DFT results

compound & system & theory & remark & solute binding energy at the most stable site relative to a substitutional site in bulk Ru, negative if bound [eV] \\
\hline
Cl at the Σ13 (31-40) symmetric tilt grain boundary about [0001] in hcp Ru & 1 solute atom per 0.83 nm² & r2SCAN & this method missed its lab check & -2.02 \\